DFT results

Task: estimate the r2SCAN on HSE06 geometries result for Tc on Ga's site in wurtzite GaN (space group P63mc) (charge +1, spin 1/2, about Cs symmetry, nucleus: Ga with 4 N at 1.92 to 2.01 Å, 3.12 Å from the atom with the most spin).
Answer: quadrupole coupling eQVzz/h of ⁶⁹Ga 22.6 MHz and net spin on the atom (in its Voronoi cell) 0.013 electrons